Bi₂S₂Te (C2/m, No. 12)
functional: PBEsol0
calculated band gap: 2.5 eV

ZnBi₂F₈(010) surface (C2/m, No. 12), 11.0 Å thick layer
functional: DFT-PBEsol
calculated band gap: 4.4 eV